Computed values

When Ba(OH)Cl [Pnma] is calculated with r²SCAN, the O–H nearest-neighbor distance is 0.97 Å, the H–Cl nearest-neighbor distance is 2.39 Å and the Ba–O nearest-neighbor distance is 2.62 Å.
We ran r2SCAN+U on Zn2VO4 [P4_122] and found that its V–O nearest-neighbor distance is 1.88 Å and its Zn–O nearest-neighbor distance is 1.96 Å.
We ran r2SCAN+rVV10 on Y2Te3 [Fddd] and found that its Y–Te nearest-neighbor distance is 3.06 Å.
When AgAu2F12 [P-1] is calculated with r2SCAN+rVV10, the Au–F nearest-neighbor distance is 1.87 Å and the Ag–F nearest-neighbor distance is 2.10 Å.